1. vacant O site near the boundary between non-crystalline Al2O3 and non-crystalline InGaZn4O7, 0.2 Å into the amorphous InGaZn4O7 from interface 2, total charge 0, reaction: the O vacancy + H2 → 2 H on its cations: RPBE + transition-state theory with a kT/h prefactor (remark: one path at one site in one model; not checked against measurements) lg(kf/s⁻¹), ZPE-corrected, at 125 °C 3.9, lg(kf/s⁻¹), ZPE-corrected, at 400 °C 7.8, log10 of the backward rate constant in s⁻¹, including ZPE correction, at 125 °C 1.8, log10 of the backward rate constant in s⁻¹, including ZPE correction, at 400 °C 6.6
2. an O vacancy near the interface of La-doped HfO2/SiO2 on Si(001), 0.2 Å into the amorphous HfO2 from interface 2, the first interface of SiO2 with HfO2, total charge 0, reaction: the O vacancy + H2 → 2 H on its cations: HSE06 + transition-state theory with a kT/h prefactor (remark: one path at one site in one model; the bonds that change differ from those named; not checked against measurements) lg(kf/s⁻¹), ZPE-corrected, at 125 °C 10.7, lg(kf/s⁻¹), ZPE-corrected, at 400 °C 11.8, log10 of the backward rate constant in s⁻¹, including ZPE correction, at 125 °C 6.3, log10 of the backward rate constant in s⁻¹, including ZPE correction, at 400 °C 9.2
3. SiO2 on strained Si0.75Ge0.25(001), lattice-matched in-plane to Si, Si dangling bond (backed by two Si and one Ge, a model of the Pb1 centre) near the interface, 1.0 Å into the Si0.75Ge0.25 from interface 1, total charge 0, reaction: Si• + H2O → Si-OH + H: RPBE + transition-state theory with a kT/h prefactor (remark: one path at one site in one model; the released atom ends up bonded, not free; an end point may not be fully relaxed; not checked against measurements) lg(kf/s⁻¹), ZPE-corrected, at 125 °C -10.0, lg(kf/s⁻¹), ZPE-corrected, at 400 °C -0.4, log10 of the backward rate constant in s⁻¹, including ZPE correction, at 125 °C -7.9, log10 of the backward rate constant in s⁻¹, including ZPE correction, at 400 °C 0.8
4. vacant O site near the boundary between non-crystalline HfO2 and non-crystalline In2O3, 1.3 Å into the amorphous In2O3 from interface 1, total charge +2, reaction: H in the O vacancy + H on a nearby anion → the vacancy + H2: HSE06 + transition-state theory with a kT/h prefactor (remark: one path at one site in one model; the reactants have a lower arrangement; not checked against measurements) lg(kf/s⁻¹), ZPE-corrected, at 125 °C 7.1, lg(kf/s⁻¹), ZPE-corrected, at 400 °C 9.7
5. vacant O site near the boundary between non-crystalline HfO2 and non-crystalline InGaZnO4, 6.7 Å into the amorphous InGaZnO4 from interface 2, total charge +2, reaction: H in the O vacancy + H on a nearby anion → the vacancy + H2: r2SCAN + transition-state theory with a kT/h prefactor (remark: one path at one site in one model; the H2 is bound to the site; the reactants have a lower arrangement; not checked against measurements) lg(kf/s⁻¹), ZPE-corrected, at 125 °C -0.6, lg(kf/s⁻¹), ZPE-corrected, at 400 °C 5.1
6. near-interface Ge dangling bond backed by three O, GeO2 on Ge(001), 3.7 Å into the amorphous GeO2 from interface 2, total charge +1, reaction: Ge-H + H on an anion → bare Ge + H2: r2SCAN + transition-state theory with a kT/h prefactor (remark: one path at one site in one model; not checked against measurements) lg(kf/s⁻¹), ZPE-corrected, at 125 °C -2.6, lg(kf/s⁻¹), ZPE-corrected, at 400 °C 3.9
7. regular Si–O bond near the a-SiO2/a-InGaZnO4 interface (model 2), 2.1 Å into the amorphous SiO2 from interface 1, total charge 0, reaction: Si-O + H2 → Si-H + H-O: RPBE + transition-state theory with a kT/h prefactor (remark: one path at one site in one model; may include a change elsewhere in the stack; the reactants have a lower arrangement; not checked against measurements) lg(kf/s⁻¹), ZPE-corrected, at 125 °C -16.3, lg(kf/s⁻¹), ZPE-corrected, at 400 °C -4.1
8. trivalent silicon defect bonded to three oxygen atoms near the interface of SiO2 on the polar faces of 4H-SiC, 4.6 Å into the amorphous SiO2 from interface 1, the Si face, (0001), of 4H-SiC against SiO2, total charge 0, reaction: Si-H + HCl → Si-Cl + H2: RPBE + transition-state theory with a kT/h prefactor (remark: one path at one site in one model; not checked against measurements) lg(kf/s⁻¹), ZPE-corrected, at 125 °C -3.2, lg(kf/s⁻¹), ZPE-corrected, at 400 °C 3.6
9. V_O near the SiO2/Si(001) interface, 0.0 Å into the Si from interface 1, total charge 0, reaction: Si-Si + H2O → Si-OH + H-Si: RPBE + transition-state theory with a kT/h prefactor (remark: one path at one site in one model; may include a change elsewhere in the stack; an end point may not be fully relaxed; not checked against measurements) lg(kf/s⁻¹), ZPE-corrected, at 125 °C -11.7, lg(kf/s⁻¹), ZPE-corrected, at 400 °C -1.4, log10 of the backward rate constant in s⁻¹, including ZPE correction, at 125 °C -13.1, log10 of the backward rate constant in s⁻¹, including ZPE correction, at 400 °C -2.3
10. a Si dangling bond (backed by two Ge and one O) near the interface of HfO2/SiO2 on Si0.75Ge0.25(001) strained to Si, 0.4 Å into the Si0.75Ge0.25 from interface 4, the lower (001) face of Si0.75Ge0.25 against SiO2, total charge 0, reaction: Si• + H2 → Si-H + H: RPBE + transition-state theory with a kT/h prefactor (remark: one path at one site in one model; the released atom ends up bonded, not free; the same calculation in HSE06 missed its lab check) lg(kf/s⁻¹), ZPE-corrected, at 125 °C 1.6, lg(kf/s⁻¹), ZPE-corrected, at 400 °C 6.4
11. N3≡Si• dangling bond near the Si3N4/Al0.25Ga0.75N polar-face interfaces, 5.1 Å into the amorphous Si3N4 from interface 2, the N face, (000-1), of Al0.25Ga0.75N against Si3N4, total charge 0, reaction: Si-H + H′2 → Si-H′ + HH′: r2SCAN + transition-state theory with a kT/h prefactor (remark: one path at one site in one model; not checked against measurements) lg(kf/s⁻¹), ZPE-corrected, at 125 °C -15.7, lg(kf/s⁻¹), ZPE-corrected, at 400 °C -3.8
12. a Ge dangling bond (backed by two Ge and one Si) near the interface of SiO2 on relaxed Si0.25Ge0.75(001), 0.5 Å into the Si0.25Ge0.75 from interface 2, total charge 0, reaction: Ge• + H2 → Ge-H + H: HISS + transition-state theory with a kT/h prefactor (remark: one path at one site in one model; the released atom ends up bonded, not free; the reactants have a lower arrangement; the same calculation in HSE06 missed its lab check) lg(kf/s⁻¹), ZPE-corrected, at 125 °C 7.8, lg(kf/s⁻¹), ZPE-corrected, at 400 °C 10.1
13. near-interface oxygen vacancy in the Al2O3/Ga-terminated GaAs(001) stack, 0.1 Å into the amorphous Al2O3 from interface 1, the upper cation-terminated (001) face of GaAs against Al2O3, total charge +1, reaction: H in the O vacancy → the vacancy + H on a nearby anion: HSE06 + transition-state theory with a kT/h prefactor (remark: one path at one site in one model; not checked against measurements) lg(kf/s⁻¹), ZPE-corrected, at 125 °C -4.6, lg(kf/s⁻¹), ZPE-corrected, at 400 °C 2.8
14. As dangling bond (back-bonds to one As, one Ga and one In) near Al2O3 on In0.5Ga0.5As(001) with an As-terminated surface, 1.4 Å into the In0.5Ga0.5As from interface 2, the lower As-terminated (001) face of In0.5Ga0.5As against Al2O3, total charge 0, reaction: among the atoms of As• + HF, a step that breaks As-H and forms As-H: LC-ωPBE + transition-state theory with a kT/h prefactor (remark: one path at one site in one model; a more direct path may be much lower; the dangling bond's spin starts on another atom; more than one step, with one saddle converged; not checked against measurements) lg(kf/s⁻¹), ZPE-corrected, at 125 °C -22.6, lg(kf/s⁻¹), ZPE-corrected, at 400 °C -7.9
15. regular Hf–O bond near the interface between amorphous InGa3Zn2O8 and amorphous HfO2 on top of it, 1.6 Å into the amorphous HfO2 from interface 2, total charge 0, reaction: Hf-O + H2 → Hf-H + H-O: HSE06 + transition-state theory with a kT/h prefactor (remark: one path at one site in one model; not checked against measurements) lg(kf/s⁻¹), ZPE-corrected, at 125 °C 2.6, lg(kf/s⁻¹), ZPE-corrected, at 400 °C 7.0, log10 of the backward rate constant in s⁻¹, including ZPE correction, at 125 °C 9.9, log10 of the backward rate constant in s⁻¹, including ZPE correction, at 400 °C 11.3
16. normal O site near the interface of an amorphous HfO2 film on amorphous InGaZn4O7, 3.1 Å into the amorphous HfO2 from interface 2, total charge +1, reaction: O-H → H on another O, sought towards the channel's middle: HSE06 + transition-state theory with a kT/h prefactor (remark: one path at one site in one model; not checked against measurements) lg(kf/s⁻¹), ZPE-corrected, at 125 °C 8.6, lg(kf/s⁻¹), ZPE-corrected, at 400 °C 10.6